| formula | space group | case | method | remark | result |
|---|---|---|---|---|---|
| Sn2Si2Ge3C | Fmm2 | - | PBE | - | volume 21.8 Å³ per atom |
| Zn4TeSe3 | P-43m | neutral Te vacancy, 32-atom cell, from the pure elements | PET-OMat-S (machine-learned potential) | - | energy of formation 2.90 eV |
| Mo2WSn6 | C222 | - | r²SCAN+rVV10 | doubtful: it includes the strain energy of another functional's geometry | enthalpy of mixing ΔH_mix from the P6222 end members MoSn2 and WSn2 -2.610 meV/atom |
| Fe3CoPdNi | Amm2 | - | LDA | - | volume 11.2 Å³ per atom |